Relaxed structures from a DFT study of these cases:
- MoO2Cl2 adsorbed on hydroxylated rutile SnO2(110), with 4.7 terminal OH and 4.7 bridging OH per nm²
- the reaction O-H* + MoO2Cl2 → O-MoOCl2(OH)* on hydroxylated rutile SnO2(110), with 4.7 terminal OH and 4.7 bridging OH per nm²
- the reaction O-H* + MoO2Cl2 → O-MoO2Cl* + HCl on hydroxylated rutile SnO2(110), with 4.7 terminal OH and 4.7 bridging OH per nm²

They can include metastable forms and reference structures, such as a clean host or a free molecule. Learned potentials proposed many of the starting structures, and made any amorphous part.

A slab (Cl2H24MoO110Sn48), relaxed in r2SCAN+rVV10 with the first 90 atoms held:
185
Lattice="11.7086 0 0 4.0184 10.9974 0 0 0 32.5" pbc="T T F"
H 0.828 0.143 6.003
H 3.453 1.976 6.006
H 6.062 3.806 6
H 8.692 5.643 6.003
H 11.317 7.475 6.007
H 13.927 9.304 6.001
O 2.922 1.295 6.444
O 5.537 3.125 6.444
O 8.164 4.962 6.444
O 10.786 6.794 6.445
O 13.402 8.622 6.445
O 4.319 10.459 6.444
H 6.565 1.755 6.693
H 9.187 3.588 6.692
H 11.807 5.422 6.694
H 2.718 7.256 6.695
H 5.341 9.089 6.694
H 7.963 10.921 6.693
O 7.095 1.01 7.107
O 9.716 2.843 7.107
O 12.337 4.676 7.109
O 3.249 6.51 7.108
O 5.871 8.343 7.108
O 8.492 10.176 7.108
O 9.669 0.12 8.24
O 12.29 1.953 8.241
O 3.202 3.786 8.242
O 5.824 5.618 8.24
O 8.445 7.452 8.241
O 11.066 9.284 8.242
Sn 2.659 1.777 8.392
Sn 5.279 3.61 8.392
Sn 7.901 5.443 8.391
Sn 10.522 7.275 8.392
Sn 13.143 9.109 8.392
Sn 4.056 10.942 8.392
Sn 8.5 1.793 8.464
Sn 11.122 3.626 8.466
Sn 2.034 5.459 8.466
Sn 4.655 7.292 8.465
Sn 7.277 9.125 8.466
Sn 9.898 10.958 8.466
O 4.719 1.633 8.638
O 7.339 3.466 8.635
O 9.961 5.299 8.638
O 12.582 7.132 8.638
O 3.494 8.965 8.635
O 6.116 10.798 8.637
O 7.262 0.776 9.745
O 9.883 2.609 9.745
O 12.504 4.442 9.746
O 3.417 6.274 9.746
O 6.038 8.107 9.745
O 8.659 9.94 9.746
O 11.658 0.071 10.449
O 5.192 3.738 10.449
O 7.813 5.57 10.449
O 2.571 1.904 10.45
O 10.434 7.403 10.45
O 13.056 9.236 10.45
Sn 1.314 0.911 11.747
O 5.114 1.058 11.712
Sn 3.936 2.744 11.747
O 7.735 2.891 11.712
Sn 6.556 4.577 11.747
O 10.356 4.724 11.713
Sn 9.178 6.41 11.747
O 12.977 6.557 11.713
Sn 11.799 8.243 11.747
O 3.89 8.39 11.713
Sn 14.42 10.076 11.748
O 6.511 10.223 11.714
Sn 7.173 0.904 11.802
Sn 9.794 2.737 11.802
Sn 12.415 4.57 11.802
Sn 3.328 6.403 11.802
Sn 5.949 8.236 11.802
Sn 8.57 10.069 11.802
O 9.226 0.759 11.857
O 11.847 2.592 11.857
O 2.76 4.425 11.858
O 5.381 6.258 11.858
O 8.002 8.091 11.858
O 10.623 9.924 11.857
O 2.657 1.782 13.054
O 5.278 3.615 13.054
O 7.899 5.448 13.054
O 10.52 7.28 13.054
O 13.141 9.114 13.054
O 4.054 10.947 13.054
O 7.129 0.97 13.847
O 9.749 2.802 13.849
O 12.37 4.631 13.848
O 3.282 6.465 13.847
O 5.906 8.3 13.847
O 8.526 10.134 13.847
Sn 11.699 0.014 15.098
O 9.643 0.163 15.053
Sn 2.612 1.849 15.098
O 12.265 1.995 15.058
Sn 5.232 3.679 15.102
O 3.177 3.827 15.061
Sn 7.855 5.514 15.102
O 5.801 5.657 15.066
Sn 10.473 7.346 15.101
O 8.421 7.494 15.057
Sn 13.095 9.177 15.097
O 11.039 9.327 15.057
Sn 5.848 0.013 15.152
O 4.669 1.696 15.178
Sn 8.47 1.842 15.154
O 7.291 3.528 15.189
Sn 11.087 3.675 15.155
O 9.911 5.36 15.18
Sn 13.705 5.507 15.158
O 12.528 7.192 15.174
Sn 4.623 7.341 15.156
O 3.445 9.026 15.175
Sn 7.246 9.178 15.157
O 6.068 10.862 15.177
O 3.357 6.351 16.444
O 5.988 8.19 16.446
O 7.191 0.886 16.455
O 9.81 2.71 16.462
O 12.428 4.526 16.459
O 8.606 10.039 16.455
O 11.627 0.125 17.147
O 13.016 9.277 17.142
O 2.557 1.947 17.155
O 5.175 3.761 17.165
O 7.803 5.6 17.163
O 10.398 7.433 17.16
O 12.926 6.598 18.261
O 3.847 8.445 18.255
O 6.48 10.276 18.27
Sn 1.301 0.941 18.421
O 5.107 1.129 18.357
O 7.699 2.947 18.442
Sn 6.52 4.638 18.431
O 10.284 4.747 18.392
Sn 11.777 8.272 18.427
Sn 14.398 10.1 18.424
O 9.205 0.762 18.538
Sn 7.151 0.95 18.515
Sn 3.908 2.782 18.45
Sn 9.759 2.767 18.523
Sn 12.37 4.627 18.525
Sn 3.279 6.465 18.504
Sn 9.153 6.451 18.459
Sn 5.907 8.301 18.51
Sn 8.535 10.131 18.516
O 11.848 2.617 18.633
O 2.732 4.45 18.619
O 5.346 6.309 18.58
O 7.991 8.131 18.627
O 10.608 9.946 18.623
O 2.694 1.73 19.799
O 5.211 3.728 19.778
O 7.817 5.554 19.773
O 10.558 7.242 19.802
O 13.174 9.056 19.769
O 4.086 10.923 19.776
H 3.223 0.995 20.226
H 11.089 6.512 20.234
H 13.7 8.33 20.215
H 4.599 10.191 20.228
O 3.04 6.942 20.448
H 5.69 3.341 20.537
H 7.968 4.942 20.536
O 12.179 5.136 20.472
O 5.651 8.784 20.45
O 8.308 10.597 20.467
O 7.043 1.119 20.555
O 9.716 2.702 20.561
H 10.351 2.015 20.82
H 6.462 0.434 20.921
H 2.509 6.268 20.898
H 5.129 8.107 20.906
H 7.804 9.913 20.931
H 11.73 4.456 20.992
O 7.346 3.629 21.434
Cl 9.446 0.283 22.212
Mo 8.052 2.232 22.189
O 6.839 1.648 23.182
Cl 9.42 3.304 23.671

A slab (Cl2H24MoO110Sn48), relaxed in r2SCAN+rVV10 with the first 90 atoms held:
185
Lattice="11.7086 0 0 4.0184 10.9974 0 0 0 32.5" pbc="T T F"
H 0.828 0.143 6.003
H 3.453 1.976 6.006
H 6.062 3.806 6
H 8.692 5.643 6.003
H 11.317 7.475 6.007
H 13.927 9.304 6.001
O 2.922 1.295 6.444
O 5.537 3.125 6.444
O 8.164 4.962 6.444
O 10.786 6.794 6.445
O 13.402 8.622 6.445
O 4.319 10.459 6.444
H 6.565 1.755 6.693
H 9.187 3.588 6.692
H 11.807 5.422 6.694
H 2.718 7.256 6.695
H 5.341 9.089 6.694
H 7.963 10.921 6.693
O 7.095 1.01 7.107
O 9.716 2.843 7.107
O 12.337 4.676 7.109
O 3.249 6.51 7.108
O 5.871 8.343 7.108
O 8.492 10.176 7.108
O 9.669 0.12 8.24
O 12.29 1.953 8.241
O 3.202 3.786 8.242
O 5.824 5.618 8.24
O 8.445 7.452 8.241
O 11.066 9.284 8.242
Sn 2.659 1.777 8.392
Sn 5.279 3.61 8.392
Sn 7.901 5.443 8.391
Sn 10.522 7.275 8.392
Sn 13.143 9.109 8.392
Sn 4.056 10.942 8.392
Sn 8.5 1.793 8.464
Sn 11.122 3.626 8.466
Sn 2.034 5.459 8.466
Sn 4.655 7.292 8.465
Sn 7.277 9.125 8.466
Sn 9.898 10.958 8.466
O 4.719 1.633 8.638
O 7.339 3.466 8.635
O 9.961 5.299 8.638
O 12.582 7.132 8.638
O 3.494 8.965 8.635
O 6.116 10.798 8.637
O 7.262 0.776 9.745
O 9.883 2.609 9.745
O 12.504 4.442 9.746
O 3.417 6.274 9.746
O 6.038 8.107 9.745
O 8.659 9.94 9.746
O 11.658 0.071 10.449
O 5.192 3.738 10.449
O 7.813 5.57 10.449
O 2.571 1.904 10.45
O 10.434 7.403 10.45
O 13.056 9.236 10.45
Sn 1.314 0.911 11.747
O 5.114 1.058 11.712
Sn 3.936 2.744 11.747
O 7.735 2.891 11.712
Sn 6.556 4.577 11.747
O 10.356 4.724 11.713
Sn 9.178 6.41 11.747
O 12.977 6.557 11.713
Sn 11.799 8.243 11.747
O 3.89 8.39 11.713
Sn 14.42 10.076 11.748
O 6.511 10.223 11.714
Sn 7.173 0.904 11.802
Sn 9.794 2.737 11.802
Sn 12.415 4.57 11.802
Sn 3.328 6.403 11.802
Sn 5.949 8.236 11.802
Sn 8.57 10.069 11.802
O 9.226 0.759 11.857
O 11.847 2.592 11.857
O 2.76 4.425 11.858
O 5.381 6.258 11.858
O 8.002 8.091 11.858
O 10.623 9.924 11.857
O 2.657 1.782 13.054
O 5.278 3.615 13.054
O 7.899 5.448 13.054
O 10.52 7.28 13.054
O 13.141 9.114 13.054
O 4.054 10.947 13.054
O 7.126 0.975 13.849
O 12.366 4.635 13.847
O 3.282 6.472 13.846
O 5.898 8.302 13.844
O 8.526 10.139 13.845
O 9.747 2.804 13.852
O 9.642 0.164 15.043
O 11.041 9.332 15.048
Sn 11.694 0.017 15.102
Sn 2.609 1.851 15.1
O 12.261 1.996 15.059
Sn 5.232 3.682 15.107
O 3.182 3.827 15.055
Sn 7.851 5.514 15.101
Sn 13.71 5.51 15.149
O 5.798 5.659 15.053
Sn 10.472 7.349 15.095
O 8.416 7.494 15.051
Sn 7.239 9.177 15.141
Sn 13.096 9.182 15.101
Sn 5.853 0.016 15.154
O 4.67 1.697 15.189
Sn 8.467 1.842 15.155
O 7.289 3.528 15.194
Sn 11.083 3.677 15.164
O 9.907 5.362 15.175
O 12.532 7.198 15.184
Sn 4.622 7.342 15.157
O 3.445 9.028 15.182
O 6.062 10.863 15.182
O 12.458 4.513 16.441
O 3.37 6.343 16.447
O 5.986 8.192 16.447
O 8.594 10.035 16.434
O 7.205 0.875 16.467
O 9.805 2.689 16.469
O 10.387 7.466 17.14
O 11.604 0.137 17.159
O 2.547 1.951 17.158
O 5.172 3.781 17.176
O 7.773 5.605 17.161
O 13.014 9.321 17.155
O 10.31 4.789 18.199
O 12.94 6.617 18.238
O 5.09 1.126 18.335
O 3.837 8.448 18.261
O 6.468 10.285 18.27
Sn 1.283 0.955 18.431
Sn 3.904 2.789 18.445
Sn 9.155 6.452 18.428
Sn 11.776 8.277 18.417
Sn 7.137 0.934 18.537
Sn 9.759 2.817 18.53
O 7.667 2.917 18.459
Sn 6.529 4.631 18.46
Sn 12.364 4.645 18.496
Sn 3.286 6.465 18.506
Sn 5.897 8.31 18.508
Sn 8.52 10.122 18.473
Sn 14.392 10.12 18.453
O 11.839 2.629 18.617
O 2.726 4.458 18.63
O 5.365 6.311 18.63
O 7.977 8.123 18.636
O 10.59 9.933 18.561
O 9.204 0.805 18.7
O 2.686 1.743 19.8
O 5.21 3.719 19.787
O 7.936 5.429 19.801
O 10.56 7.239 19.777
O 13.163 9.068 19.79
O 4.095 10.907 19.795
H 3.204 1.008 20.226
H 11.099 6.491 20.189
H 13.688 8.327 20.213
H 4.626 10.163 20.215
H 8.461 4.712 20.256
O 9.704 3.444 20.438
O 12.084 5.131 20.432
O 3.024 6.947 20.449
O 8.336 10.6 20.43
O 5.639 8.789 20.453
O 6.791 0.8 20.584
H 5.616 3.365 20.612
H 5.976 0.253 20.687
H 11.457 4.486 20.805
H 2.512 6.264 20.906
H 5.113 8.11 20.899
H 7.953 9.892 20.964
H 9.549 2.722 21.072
O 6.771 3.093 21.87
O 8.967 1.38 22.054
Mo 7.346 1.607 22.489
Cl 10.047 10.81 23.146
Cl 7.594 2.197 24.677

A slab (Cl2H24MoO110Sn48), relaxed in r2SCAN+rVV10 with the first 90 atoms held:
185
Lattice="11.7086 0 0 4.0184 10.9974 0 0 0 32.5" pbc="T T F"
H 0.828 0.143 6.003
H 3.453 1.976 6.006
H 6.062 3.806 6
H 8.692 5.643 6.003
H 11.317 7.475 6.007
H 13.927 9.304 6.001
O 2.922 1.295 6.444
O 5.537 3.125 6.444
O 8.164 4.962 6.444
O 10.786 6.794 6.445
O 13.402 8.622 6.445
O 4.319 10.459 6.444
H 6.565 1.755 6.693
H 9.187 3.588 6.692
H 11.807 5.422 6.694
H 2.718 7.256 6.695
H 5.341 9.089 6.694
H 7.963 10.921 6.693
O 7.095 1.01 7.107
O 9.716 2.843 7.107
O 12.337 4.676 7.109
O 3.249 6.51 7.108
O 5.871 8.343 7.108
O 8.492 10.176 7.108
O 9.669 0.12 8.24
O 12.29 1.953 8.241
O 3.202 3.786 8.242
O 5.824 5.618 8.24
O 8.445 7.452 8.241
O 11.066 9.284 8.242
Sn 2.659 1.777 8.392
Sn 5.279 3.61 8.392
Sn 7.901 5.443 8.391
Sn 10.522 7.275 8.392
Sn 13.143 9.109 8.392
Sn 4.056 10.942 8.392
Sn 8.5 1.793 8.464
Sn 11.122 3.626 8.466
Sn 2.034 5.459 8.466
Sn 4.655 7.292 8.465
Sn 7.277 9.125 8.466
Sn 9.898 10.958 8.466
O 4.719 1.633 8.638
O 7.339 3.466 8.635
O 9.961 5.299 8.638
O 12.582 7.132 8.638
O 3.494 8.965 8.635
O 6.116 10.798 8.637
O 7.262 0.776 9.745
O 9.883 2.609 9.745
O 12.504 4.442 9.746
O 3.417 6.274 9.746
O 6.038 8.107 9.745
O 8.659 9.94 9.746
O 11.658 0.071 10.449
O 5.192 3.738 10.449
O 7.813 5.57 10.449
O 2.571 1.904 10.45
O 10.434 7.403 10.45
O 13.056 9.236 10.45
Sn 1.314 0.911 11.747
O 5.114 1.058 11.712
Sn 3.936 2.744 11.747
O 7.735 2.891 11.712
Sn 6.556 4.577 11.747
O 10.356 4.724 11.713
Sn 9.178 6.41 11.747
O 12.977 6.557 11.713
Sn 11.799 8.243 11.747
O 3.89 8.39 11.713
Sn 14.42 10.076 11.748
O 6.511 10.223 11.714
Sn 7.173 0.904 11.802
Sn 9.794 2.737 11.802
Sn 12.415 4.57 11.802
Sn 3.328 6.403 11.802
Sn 5.949 8.236 11.802
Sn 8.57 10.069 11.802
O 9.226 0.759 11.857
O 11.847 2.592 11.857
O 2.76 4.425 11.858
O 5.381 6.258 11.858
O 8.002 8.091 11.858
O 10.623 9.924 11.857
O 2.657 1.782 13.054
O 5.278 3.615 13.054
O 7.899 5.448 13.054
O 10.52 7.28 13.054
O 13.141 9.114 13.054
O 4.054 10.947 13.054
O 7.127 0.973 13.847
O 9.744 2.803 13.847
O 12.366 4.639 13.844
O 3.279 6.475 13.845
O 5.904 8.306 13.849
O 8.522 10.135 13.847
O 3.176 3.832 15.046
O 5.797 5.663 15.042
Sn 11.696 0.017 15.103
O 9.644 0.162 15.053
Sn 2.609 1.85 15.097
O 12.262 1.996 15.051
Sn 5.231 3.684 15.101
Sn 11.084 3.677 15.147
Sn 7.85 5.515 15.101
Sn 13.711 5.511 15.147
Sn 4.625 7.343 15.147
Sn 10.472 7.349 15.099
O 8.416 7.495 15.055
Sn 13.096 9.182 15.106
O 11.044 9.326 15.057
Sn 5.847 0.011 15.152
O 4.668 1.699 15.185
Sn 8.468 1.845 15.161
O 7.289 3.529 15.183
O 9.908 5.363 15.183
O 12.533 7.196 15.187
O 3.444 9.028 15.192
Sn 7.24 9.177 15.163
O 6.062 10.861 15.178
O 7.214 0.845 16.449
O 12.442 4.532 16.44
O 3.361 6.367 16.447
O 8.609 10.016 16.444
O 9.833 2.694 16.455
O 5.965 8.186 16.462
O 2.523 1.966 17.146
O 11.616 0.117 17.165
O 5.149 3.816 17.155
O 7.765 5.631 17.158
O 10.403 7.449 17.156
O 13.032 9.286 17.173
O 5.074 1.118 18.249
O 6.459 10.284 18.219
O 7.684 2.946 18.258
O 10.323 4.788 18.294
O 12.949 6.624 18.309
Sn 1.29 0.954 18.434
Sn 3.912 2.779 18.425
Sn 6.529 4.618 18.45
Sn 9.145 6.452 18.436
Sn 11.763 8.289 18.433
O 3.826 8.421 18.407
Sn 7.13 0.966 18.51
Sn 9.743 2.809 18.519
Sn 12.372 4.628 18.486
Sn 3.295 6.441 18.499
Sn 5.912 8.31 18.525
Sn 8.517 10.143 18.502
Sn 14.393 10.124 18.46
O 9.211 0.806 18.637
O 2.732 4.441 18.572
O 7.989 8.126 18.622
O 10.586 9.959 18.627
O 11.826 2.63 18.659
O 5.355 6.299 18.669
O 2.693 1.739 19.782
O 5.299 3.575 19.789
O 7.939 5.406 19.792
O 10.543 7.257 19.798
O 13.077 9.19 19.779
O 4.092 10.912 19.807
H 3.229 0.993 20.2
H 5.821 2.841 20.225
H 8.465 4.66 20.217
H 11.059 6.537 20.246
H 4.617 10.191 20.254
O 12.227 5.162 20.446
O 8.235 10.624 20.439
O 6.882 1.453 20.453
O 9.462 3.282 20.458
O 2.899 6.464 20.528
O 5.8 8.88 20.451
H 13.733 6.001 20.616
H 13.365 8.783 20.629
H 7.631 9.97 20.829
H 6.383 0.771 20.924
H 8.916 2.608 20.889
H 11.931 4.453 21.032
H 5.689 8.112 21.04
O 5.278 6.5 21.764
Mo 3.734 6.408 22.47
O 3.264 4.802 22.62
Cl 13.846 8.213 22.609
Cl 4.25 6.921 24.634

A slab (Cl2H24MoO110Sn48), relaxed in r2SCAN+rVV10 with the first 90 atoms held:
185
Lattice="11.7086 0 0 4.0184 10.9974 0 0 0 32.5" pbc="T T F"
H 0.828 0.143 6.003
H 3.453 1.976 6.006
H 6.062 3.806 6
H 8.692 5.643 6.003
H 11.317 7.475 6.007
H 13.927 9.304 6.001
O 2.922 1.295 6.444
O 5.537 3.125 6.444
O 8.164 4.962 6.444
O 10.786 6.794 6.445
O 13.402 8.622 6.445
O 4.319 10.459 6.444
H 6.565 1.755 6.693
H 9.187 3.588 6.692
H 11.807 5.422 6.694
H 2.718 7.256 6.695
H 5.341 9.089 6.694
H 7.963 10.921 6.693
O 7.095 1.01 7.107
O 9.716 2.843 7.107
O 12.337 4.676 7.109
O 3.249 6.51 7.108
O 5.871 8.343 7.108
O 8.492 10.176 7.108
O 9.669 0.12 8.24
O 12.29 1.953 8.241
O 3.202 3.786 8.242
O 5.824 5.618 8.24
O 8.445 7.452 8.241
O 11.066 9.284 8.242
Sn 2.659 1.777 8.392
Sn 5.279 3.61 8.392
Sn 7.901 5.443 8.391
Sn 10.522 7.275 8.392
Sn 13.143 9.109 8.392
Sn 4.056 10.942 8.392
Sn 8.5 1.793 8.464
Sn 11.122 3.626 8.466
Sn 2.034 5.459 8.466
Sn 4.655 7.292 8.465
Sn 7.277 9.125 8.466
Sn 9.898 10.958 8.466
O 4.719 1.633 8.638
O 7.339 3.466 8.635
O 9.961 5.299 8.638
O 12.582 7.132 8.638
O 3.494 8.965 8.635
O 6.116 10.798 8.637
O 7.262 0.776 9.745
O 9.883 2.609 9.745
O 12.504 4.442 9.746
O 3.417 6.274 9.746
O 6.038 8.107 9.745
O 8.659 9.94 9.746
O 11.658 0.071 10.449
O 5.192 3.738 10.449
O 7.813 5.57 10.449
O 2.571 1.904 10.45
O 10.434 7.403 10.45
O 13.056 9.236 10.45
Sn 1.314 0.911 11.747
O 5.114 1.058 11.712
Sn 3.936 2.744 11.747
O 7.735 2.891 11.712
Sn 6.556 4.577 11.747
O 10.356 4.724 11.713
Sn 9.178 6.41 11.747
O 12.977 6.557 11.713
Sn 11.799 8.243 11.747
O 3.89 8.39 11.713
Sn 14.42 10.076 11.748
O 6.511 10.223 11.714
Sn 7.173 0.904 11.802
Sn 9.794 2.737 11.802
Sn 12.415 4.57 11.802
Sn 3.328 6.403 11.802
Sn 5.949 8.236 11.802
Sn 8.57 10.069 11.802
O 9.226 0.759 11.857
O 11.847 2.592 11.857
O 2.76 4.425 11.858
O 5.381 6.258 11.858
O 8.002 8.091 11.858
O 10.623 9.924 11.857
O 2.657 1.782 13.054
O 5.278 3.615 13.054
O 7.899 5.448 13.054
O 10.52 7.28 13.054
O 13.141 9.114 13.054
O 4.054 10.947 13.054
O 7.123 0.977 13.846
O 9.743 2.81 13.846
O 12.367 4.641 13.847
O 3.279 6.474 13.848
O 5.899 8.306 13.848
O 8.518 10.14 13.847
O 9.642 0.165 15.04
O 12.262 1.996 15.044
O 3.178 3.832 15.047
O 5.797 5.661 15.047
O 8.417 7.496 15.044
O 11.04 9.33 15.042
Sn 5.844 0.012 15.15
Sn 11.695 0.019 15.101
Sn 2.607 1.854 15.101
Sn 5.229 3.685 15.103
Sn 7.85 5.518 15.1
Sn 10.471 7.351 15.098
Sn 13.093 9.184 15.1
O 4.667 1.699 15.19
Sn 8.467 1.846 15.152
O 7.288 3.531 15.191
Sn 11.087 3.678 15.152
O 9.909 5.364 15.189
Sn 13.709 5.513 15.156
O 12.53 7.197 15.186
Sn 4.621 7.344 15.156
O 3.443 9.03 15.19
Sn 7.24 9.177 15.157
O 6.063 10.864 15.189
O 7.212 0.85 16.447
O 12.455 4.509 16.447
O 8.61 10.017 16.448
O 9.831 2.684 16.451
O 3.365 6.352 16.455
O 5.985 8.18 16.454
O 11.603 0.144 17.158
O 2.52 1.983 17.156
O 5.145 3.81 17.167
O 7.762 5.642 17.157
O 10.383 7.477 17.151
O 13.009 9.311 17.154
O 12.917 6.613 18.236
O 6.46 10.287 18.24
O 5.064 1.125 18.262
O 7.683 2.952 18.273
O 10.307 4.784 18.264
O 3.845 8.452 18.288
Sn 1.283 0.957 18.432
Sn 3.902 2.794 18.442
Sn 6.526 4.63 18.442
Sn 9.148 6.459 18.432
Sn 11.767 8.292 18.429
Sn 14.387 10.123 18.445
Sn 7.126 0.97 18.498
Sn 9.745 2.808 18.509
Sn 12.366 4.639 18.501
Sn 3.271 6.48 18.516
Sn 5.904 8.308 18.515
Sn 8.518 10.143 18.503
O 7.982 8.131 18.646
O 9.2 0.801 18.662
O 11.823 2.633 18.661
O 2.736 4.465 18.663
O 5.349 6.3 18.664
O 10.594 9.964 18.652
O 2.689 1.737 19.793
O 5.329 3.567 19.824
O 7.937 5.409 19.795
O 10.551 7.244 19.79
O 13.165 9.072 19.79
O 4.087 10.909 19.797
H 3.224 0.986 20.199
H 5.87 2.793 20.188
H 8.467 4.662 20.209
H 11.08 6.5 20.204
H 13.691 8.31 20.198
H 4.613 10.17 20.224
O 6.85 1.441 20.446
O 8.243 10.622 20.45
O 9.494 3.294 20.458
O 12.114 5.134 20.451
O 2.9 6.934 20.451
O 5.716 8.849 20.45
H 13.997 6.272 20.81
H 6.312 0.763 20.881
H 8.969 2.616 20.906
H 11.599 4.453 20.906
H 7.666 9.956 20.855
H 5.44 8.102 21.002
O 5.528 6.221 21.708
Cl 3.171 4.017 22.289
Mo 5.149 4.976 22.773
Cl 6.872 3.534 22.897
O 4.991 5.69 24.278

A slab (Cl2H24MoO110Sn48), relaxed in r2SCAN+rVV10 with the first 90 atoms held:
185
Lattice="11.7086 0 0 4.0184 10.9974 0 0 0 32.5" pbc="T T F"
H 0.828 0.143 6.003
H 3.453 1.976 6.006
H 6.062 3.806 6
H 8.692 5.643 6.003
H 11.317 7.475 6.007
H 13.927 9.304 6.001
O 2.922 1.295 6.444
O 5.537 3.125 6.444
O 8.164 4.962 6.444
O 10.786 6.794 6.445
O 13.402 8.622 6.445
O 4.319 10.459 6.444
H 6.565 1.755 6.693
H 9.187 3.588 6.692
H 11.807 5.422 6.694
H 2.718 7.256 6.695
H 5.341 9.089 6.694
H 7.963 10.921 6.693
O 7.095 1.01 7.107
O 9.716 2.843 7.107
O 12.337 4.676 7.109
O 3.249 6.51 7.108
O 5.871 8.343 7.108
O 8.492 10.176 7.108
O 9.669 0.12 8.24
O 12.29 1.953 8.241
O 3.202 3.786 8.242
O 5.824 5.618 8.24
O 8.445 7.452 8.241
O 11.066 9.284 8.242
Sn 2.659 1.777 8.392
Sn 5.279 3.61 8.392
Sn 7.901 5.443 8.391
Sn 10.522 7.275 8.392
Sn 13.143 9.109 8.392
Sn 4.056 10.942 8.392
Sn 8.5 1.793 8.464
Sn 11.122 3.626 8.466
Sn 2.034 5.459 8.466
Sn 4.655 7.292 8.465
Sn 7.277 9.125 8.466
Sn 9.898 10.958 8.466
O 4.719 1.633 8.638
O 7.339 3.466 8.635
O 9.961 5.299 8.638
O 12.582 7.132 8.638
O 3.494 8.965 8.635
O 6.116 10.798 8.637
O 7.262 0.776 9.745
O 9.883 2.609 9.745
O 12.504 4.442 9.746
O 3.417 6.274 9.746
O 6.038 8.107 9.745
O 8.659 9.94 9.746
O 11.658 0.071 10.449
O 5.192 3.738 10.449
O 7.813 5.57 10.449
O 2.571 1.904 10.45
O 10.434 7.403 10.45
O 13.056 9.236 10.45
Sn 1.314 0.911 11.747
O 5.114 1.058 11.712
Sn 3.936 2.744 11.747
O 7.735 2.891 11.712
Sn 6.556 4.577 11.747
O 10.356 4.724 11.713
Sn 9.178 6.41 11.747
O 12.977 6.557 11.713
Sn 11.799 8.243 11.747
O 3.89 8.39 11.713
Sn 14.42 10.076 11.748
O 6.511 10.223 11.714
Sn 7.173 0.904 11.802
Sn 9.794 2.737 11.802
Sn 12.415 4.57 11.802
Sn 3.328 6.403 11.802
Sn 5.949 8.236 11.802
Sn 8.57 10.069 11.802
O 9.226 0.759 11.857
O 11.847 2.592 11.857
O 2.76 4.425 11.858
O 5.381 6.258 11.858
O 8.002 8.091 11.858
O 10.623 9.924 11.857
O 2.657 1.782 13.054
O 5.278 3.615 13.054
O 7.899 5.448 13.054
O 10.52 7.28 13.054
O 13.141 9.114 13.054
O 4.054 10.947 13.054
O 7.122 0.976 13.847
O 9.743 2.809 13.846
O 12.365 4.642 13.846
O 3.278 6.475 13.847
O 5.899 8.308 13.848
O 8.521 10.14 13.848
O 9.642 0.165 15.041
O 12.263 1.997 15.042
O 3.176 3.831 15.044
O 5.798 5.664 15.044
O 8.416 7.495 15.045
O 11.039 9.33 15.044
Sn 11.695 0.019 15.1
Sn 2.608 1.853 15.099
Sn 5.229 3.686 15.101
Sn 7.85 5.518 15.103
Sn 10.47 7.351 15.099
Sn 13.093 9.184 15.099
Sn 5.845 0.013 15.157
O 4.667 1.699 15.19
Sn 8.465 1.845 15.153
O 7.288 3.532 15.191
Sn 11.087 3.679 15.152
O 9.908 5.364 15.19
Sn 13.709 5.512 15.154
O 12.53 7.197 15.188
Sn 4.622 7.345 15.154
O 3.443 9.03 15.189
Sn 7.242 9.177 15.155
O 6.064 10.863 15.19
O 9.832 2.681 16.448
O 12.454 4.514 16.448
O 7.211 0.853 16.453
O 3.369 6.349 16.451
O 5.987 8.181 16.454
O 8.608 10.013 16.453
O 11.607 0.144 17.156
O 2.521 1.978 17.154
O 5.142 3.815 17.158
O 7.759 5.644 17.166
O 10.378 7.481 17.153
O 13.007 9.313 17.153
O 12.925 6.618 18.248
O 5.062 1.119 18.26
O 7.687 2.956 18.272
O 10.304 4.787 18.251
O 3.839 8.451 18.271
O 6.461 10.284 18.263
Sn 1.283 0.96 18.434
Sn 3.903 2.792 18.435
Sn 6.523 4.625 18.446
Sn 9.147 6.459 18.439
Sn 11.767 8.293 18.427
Sn 14.387 10.125 18.438
Sn 7.122 0.978 18.513
Sn 9.748 2.806 18.502
Sn 12.363 4.643 18.505
Sn 3.275 6.474 18.508
Sn 5.899 8.309 18.512
Sn 8.521 10.14 18.511
O 11.825 2.634 18.65
O 9.2 0.801 18.661
O 2.733 4.466 18.661
O 5.354 6.3 18.676
O 7.976 8.13 18.669
O 10.597 9.965 18.659
O 2.687 1.743 19.792
O 5.309 3.566 19.793
O 7.937 5.402 19.82
O 10.562 7.239 19.783
O 13.168 9.076 19.789
O 4.084 10.912 19.793
H 3.217 0.999 20.207
H 5.841 2.818 20.207
H 8.488 4.644 20.201
H 11.092 6.493 20.199
H 13.695 8.326 20.202
H 4.615 10.168 20.209
O 9.528 3.331 20.437
O 6.853 1.461 20.457
O 12.101 5.131 20.452
O 2.973 6.954 20.451
O 5.643 8.806 20.458
O 8.261 10.626 20.457
H 6.328 0.78 20.902
H 11.558 4.458 20.889
H 2.419 6.28 20.872
H 5.13 8.124 20.915
H 7.729 9.948 20.899
H 9.028 2.681 20.95
Cl 5.323 5.849 22.264
Cl 8.62 7.683 22.352
O 8.213 4.478 22.746
Mo 7.419 5.921 23.075
O 7.317 6.027 24.742
